Compound	Theory	Forward barrier E_a,fwd, referenced to the adsorbed reactant [eV]
COOH* → CO2* + H* step on the (001) face of Al/Cu-terminated η2-CuAl, indexed with b < c < a	RPBE//rev-vdW-DF2	1.20